{"compound": "β-Si3N4(0001) with 6.0 OH and 6.0 NH per nm², carrying the product of O-H* + Ru(PhEt)(Et-chd) → O-Ru(PhEt)(Et-chd·H)*", "system": "H2 adsorbed, 1.50 nm² cell", "method": "r²SCAN+rVV10", "remark": "not checked against measurements; the slab has a lower form", "adsorption energy of the intact molecule, negative when bound [eV]": -0.08}
{"compound": "amorphous SiO2 with 4.1 OH per nm²", "system": "reaction O-[C10H23Si]* + HfCl4 → O-HfCl3* + [C10H23Si]Cl at a full inhibitor layer of (dimethylamino)dimethyl(octyl)silane (bound by SiMe2(nOct)(NMe2) + H* → SiC10H23* + C2H7N; 2.8 per nm²), less one molecule per cell,, 1.45 nm² cell, gas at 10 Pa", "method": "transition-state theory on ωB97M-V//r²SCAN+rVV10", "remark": "not checked against measurements; an unconfirmed saddle; one patch of a glass that a learned potential made; the reference layer relaxed to a lower form; the slab has a lower form; with estimated vibrations", "log10 of the first-order rate constant for reaction of the adsorbed species, in s⁻¹, at 250 °C": -6.5}
{"compound": "wurtzite CoO(0001) with 5.7 bridging OH per nm² (a model of cobalt's native oxide), carrying the product of Ru(dmbd)(CO)3 → Ru(dmbd)(CO)2* + CO", "system": "reaction Ru(dmbd)(CO)2* + H2 → Ru(dmbd)(CO)2(H2) (which leaves the surface), 1.40 nm² cell", "method": "r²SCAN+rVV10", "remark": "not checked against measurements", "transition-state energy relative to the adsorbed state [eV]": 1.13, "transition-state energy relative to the separated reactants [eV]": 1.01}
{"compound": "bare amorphous HfO2 substrate", "system": "reaction Ru(tmm)(CO)3 → Ru(tmm)(CO)2* + CO (Ru(tmm)(CO)3 = tricarbonyl(trimethylenemethane)ruthenium), 1.19 nm² cell", "method": "r²SCAN+rVV10", "remark": "this method missed its lab check on barriers; one patch of a glass that a learned potential made", "transition-state energy relative to the separated reactants [eV]": 0.14}
{"compound": "clean (0001) surface of ruthenium", "system": "H2O adsorbed on a full inhibitor layer of butanoic acid (bound by nPrCOOH → C4H7O2* + ½ H2; 6.3 per nm²), 1.57 nm² cell", "method": "transition-state theory on optB88-vdW//r²SCAN+rVV10", "remark": "r2SCAN+rVV10 missed its lab check on layers' densities and losses; includes a rearrangement of the surface", "Arrhenius parameter Ea of molecular desorption at 250 °C [eV]": 0.70, "log10[k_des,mol (s⁻¹)] at 150 °C": 9.0, "log10[k_des,mol (s⁻¹)] at 250 °C": 10.6, "log10[k_des,mol (s⁻¹)] at 350 °C": 11.6, "log10[k_des,mol (s⁻¹)] at 450 °C": 12.4}
{"compound": "pristine Si–Co–Si trilayer-terminated CoSi2(111)", "system": "reaction aniline → NHPh* + H* (by N-H scission), 1.10 nm² cell", "method": "rev-vdW-DF2//r²SCAN+rVV10", "remark": "not checked against measurements", "reaction energy with the products still adsorbed and the surface annealed, referenced to the separated reactants [eV]": -1.43}
{"compound": "bare cubic TaN(100), distorted", "system": "reaction Hacac → acac* + H* (by O-H scission, with the H going to the surface's N; Hacac = acetylacetone (enol)), 1.54 nm² cell", "method": "r²SCAN+rVV10", "remark": "this method missed its lab check on barriers; a lower path may exist; a structure isn't fully relaxed; its electronic state is in doubt; the ideal slab's distortion is peculiar to this cell", "transition-state energy relative to the adsorbed state [eV]": 1.45, "transition-state energy relative to the separated reactants [eV]": -2.02}
{"compound": "TiN (100), bare", "system": "reaction Mo(CO)6 → Mo(CO)5* + CO* at a full inhibitor layer of methanesulfonic acid (bound by MeSO3H → CH3SO3* + ½ H2; 5.6 per nm²), 1.78 nm² cell", "method": "optB88-vdW//r²SCAN+rVV10", "remark": "not checked against measurements; from a constrained structure, not a true saddle; its electronic state is in doubt", "transition-state energy relative to the separated reactants [eV]": 6.65, "transition-state energy relative to the adsorbed state [eV]": 7.11, "ΔE‡ shift of the TS level by the inhibitor (inhibited − uninhibited, best site on each) [eV]": 7.47}
{"compound": "clean (110) surface of molybdenum", "system": "reaction MoO2Cl2 → MoO2Cl2* (between the inhibitors) at a full inhibitor layer of hexanethiol (bound by HexSH → C6H13S* + ½ H2; 5.9 per nm²), 1.54 nm² cell, gas at 10 Pa", "method": "transition-state theory on r²SCAN+rVV10", "remark": "not checked against measurements; from a constrained structure, not a true saddle; other bonds change too; the inhibitors move aside, over an unknown barrier; the top may be a constrained point on the way into the layer; with estimated vibrations", "log10 of the rate constant of the reverse reaction in s⁻¹ at 400 °C": -16.8}
{"compound": "clean (110) surface of tungsten", "system": "reaction MoOCl4 → MoOCl3* + Cl* at a full inhibitor layer of butanethiol (bound by BuSH → C4H9S* + ½ H2; 6.1 per nm²), 1.48 nm² cell", "method": "r²SCAN+rVV10", "remark": "not checked against measurements; the inhibitors move aside, over an unknown barrier; the top may be a constrained point on the way into the layer", "transition-state energy relative to the separated reactants [eV]": 0.46}
{"compound": "amorphous Ta2O5 with 4.7 OH per nm², carrying the product of Ru(PhEt)(Et-chd) → RuC8H12* + C8H10* (and then C8H10 leaves to the gas)", "system": "reaction Ru(Et-chd)* + H2 → Ru(H2)* + Et-chd (with the co-reactant's H-H bond parted), 1.27 nm² cell", "method": "optB88-vdW//r²SCAN+rVV10", "remark": "not checked against measurements; a barrierless path may exist; a higher saddle may lie on the way; a lower path may exist; one patch of a glass that a learned potential made; the precursor's own reaction is doubtful; the slab has a lower form", "transition-state energy relative to the separated reactants [eV]": 1.16}
{"compound": "amorphous Al2O3 with 7.2 OH per nm²", "system": "H2 adsorbed on a full inhibitor layer of 1-octanethiol (bound by OctSH + OH* → C8H17S* + H2O; 4.5 per nm²), 1.11 nm² cell", "method": "r²SCAN+rVV10", "remark": "one patch of a glass that a learned potential made; the slab has a lower form", "adsorption-induced change in cell dipole moment, positive with the positive end outward [e Å]": -0.01, "ΔE_ZPE of adsorption [eV]": 0.09, "adsorption entropy from harmonic vibrational frequencies at 250 °C and 1 bar [J/(mol K)]": -95}
{"compound": "bare Pt(111)", "system": "reaction Ru(acac)3 → C15H20O6Ru* + H* (by C-H scission; Ru(acac)3 = tris(acetylacetonato)ruthenium), 1.67 nm² cell, gas at 10 Pa", "method": "transition-state theory on rev-vdW-DF2//r²SCAN+rVV10", "remark": "this method missed its lab check on sticking probabilities; its electronic state is in doubt", "log10 of the reaction probability per surface collision at 250 °C": -0.1}
{"compound": "clean (111) surface of copper", "system": "reaction Ru(EtCp)2 → C14H17Ru* + H* (by C-H scission; Ru(EtCp)2 = bis(ethylcyclopentadienyl)ruthenium) at a full inhibitor layer of imidazole (bound by imidazole → C3H3N2* + ½ H2; 6.1 per nm²), less one molecule per cell,, 1.48 nm² cell", "method": "rev-vdW-DF2//r²SCAN+rVV10", "remark": "not checked against measurements", "transition-state energy relative to the separated reactants [eV]": 1.69, "transition-state energy relative to the adsorbed state [eV]": 2.30, "ΔE‡ shift of the TS level by the inhibitor (inhibited − uninhibited, best site on each) [eV]": 1.35, "energy of the adsorbed products relative to the separated reactants [eV]": 0.79}
{"compound": "pristine NiSi(010) in the Pnma setting, where b is the smallest lattice parameter", "system": "MoO2Cl2 adsorbed, 1.13 nm² cell", "method": "transition-state theory on optB88-vdW//r²SCAN+rVV10", "remark": "not checked against measurements; a structure isn't fully relaxed; includes a rearrangement of the surface; the adsorbed molecule has a nearly broken bond; the slab has a lower form", "Arrhenius parameter Ea of molecular desorption at 250 °C [eV]": 2.88, "log10[k_des,mol (s⁻¹)] at 150 °C": -16.6, "log10[k_des,mol (s⁻¹)] at 250 °C": -10.0, "log10[k_des,mol (s⁻¹)] at 350 °C": -5.5, "log10[k_des,mol (s⁻¹)] at 450 °C": -2.3}
{"compound": "hydroxylated rutile SnO2(110) (4.7 terminal and 4.7 bridging OH per nm²)", "system": "RuO4 adsorbed, 1.29 nm² cell", "method": "optB88-vdW//r²SCAN+rVV10", "remark": "not checked against measurements; sensitive to the slab's thickness", "adsorption energy of the intact molecule, negative when bound [eV]": -0.49}
{"compound": "a-MoO3 surface (4.1 OH nm⁻²) representing the native oxide of molybdenum", "system": "reaction O-[C5H5N]* + MoO2Cl2 → O-MoOCl2(O[C5H5N])* at a full inhibitor layer of pyridine (bound by pyridine → C5H4N* + H*; 2.0 per nm²), less one molecule per cell,, 1.46 nm² cell, gas at 10 Pa", "method": "transition-state theory on HSE06-D3(BJ)//r²SCAN+rVV10", "remark": "not checked against measurements; a lower path may exist; a structure isn't fully relaxed; from a constrained structure, not a true saddle; its electronic state is in doubt; one patch of a glass that a learned potential made; the product can fall back, so it assumes a further step that takes 1 s; with estimated vibrations", "log₁₀ of the net reaction rate per surface site (s⁻¹) at 250 °C, side reactions ignored": -18.8, "log₁₀ of the net reaction rate per surface site (s⁻¹) at 400 °C, side reactions ignored": -15.5, "log₁₀ of the net reaction rate per surface site (s⁻¹) at 550 °C, side reactions ignored": -15.1}
{"compound": "hydroxylated hexagonal La2O3(0001), with 10.0 OH per nm²", "system": "reaction Ru(tmm)(CO)3 → Ru(tmm)(CO)2* + CO (Ru(tmm)(CO)3 = tricarbonyl(trimethylenemethane)ruthenium) at a full inhibitor layer of butanethiol (bound by BuSH + OH* → C4H9S* + H2O; 5.8 per nm²), less one molecule per cell,, 1.20 nm² cell", "method": "HSE06-D3(BJ)//r²SCAN+rVV10", "remark": "not checked against measurements; from a constrained structure, not a true saddle; the slab has a lower form; the surface has many forms, and lower ones may exist", "transition-state energy relative to the separated reactants [eV]": 3.34, "transition-state energy relative to the adsorbed state [eV]": 3.97, "ΔE‡ shift of the TS level by the inhibitor (inhibited − uninhibited, best site on each) [eV]": 2.69}
{"compound": "dimerized (100) face of Si0.5Ge0.5 (2×1 reconstruction, every dimer atom singly H-terminated)", "system": "reaction Ge-H* + RuO4 → Ge-(RuO4·H)*, 1.22 nm² cell", "method": "rev-vdW-DF2//r²SCAN+rVV10", "remark": "not checked against measurements; one random arrangement of the alloy", "reaction energy with the products still adsorbed and the surface annealed, referenced to the separated reactants [eV]": -2.14}
{"compound": "disordered RuO2 layer on Ru(0001), with 3.8 OH per nm² (a model of ruthenium's native oxide), carrying the product of O-H* + MoO2Br2 → O-MoO2Br* + HBr", "system": "reaction MoO2Br* + H2 → MoHO2* + HBr, 1.57 nm² cell", "method": "RPBE//r²SCAN+rVV10", "remark": "not checked against measurements; its electronic state is in doubt; one patch of a glass that a learned potential made", "transition-state energy relative to the adsorbed state [eV]": 1.29, "transition-state energy relative to the separated reactants [eV]": 1.30, "energy of the adsorbed products relative to the separated reactants [eV]": 1.11, "ΔE, separated reactants → separated products [eV]": 1.08, "ΔE_des (gaseous product) [eV]": -0.03}
{"compound": "clean (111) surface of rhodium", "system": "reaction Ru(tmm)(CO)3 → C7H5O3Ru* + H* (by C-H scission; Ru(tmm)(CO)3 = tricarbonyl(trimethylenemethane)ruthenium) at a full inhibitor layer of aniline (bound by aniline → C6H6N* + ½ H2; 3.0 per nm²), less one molecule per cell,, 0.99 nm² cell", "method": "r²SCAN+rVV10", "remark": "r2SCAN+rVV10's magnetism here may be an artefact", "reacting C–H bond distance at the saddle point [Å]": 1.58, "reacting H–Rh bond distance at the saddle point [Å]": 1.60, "reacting C–Rh bond distance at the saddle point [Å]": 2.03}
{"compound": "Si(100)-(2×1) surface with one NH2 and one H per dimer and all NH2 groups aligned on one side of the row", "system": "reaction Si-H* + Hf(NEtMe)4 → Si-Hf(NEtMe)3* + HNEtMe (Hf(NEtMe)4 = tetrakis(ethylmethylamido)hafnium), 1.18 nm² cell", "method": "ωB97M-V//r²SCAN+rVV10", "remark": "r2SCAN+rVV10 missed its lab check on barriers; a lower path may exist; crowded by its periodic images", "transition-state energy relative to the adsorbed state [eV]": 1.40, "transition-state energy relative to the separated reactants [eV]": 0.28}
{"compound": "clean (0001) surface of cobalt", "system": "reaction Hf(MeCp)2Me2 → C14H19Hf* + H* (by C-H scission; Hf(MeCp)2Me2 = dimethylbis(methylcyclopentadienyl)hafnium), 1.47 nm² cell", "method": "r²SCAN+rVV10", "dTS(C–H) of the bond cleaved in the reaction [Å]": 1.62, "lower bound on the imaginary frequency of the transition state [cm-1]": 914, "zero-point correction to the activation energy measured from the separated reactants [eV]": -0.30}
{"compound": "NiAl (110), bare", "system": "reaction BuSH → SBu* + H* (by S-H scission; BuSH = butanethiol), 0.92 nm² cell", "method": "RPBE//r²SCAN+rVV10", "remark": "not checked against measurements", "reaction energy with the products still adsorbed and the surface annealed, referenced to the separated reactants [eV]": -0.61}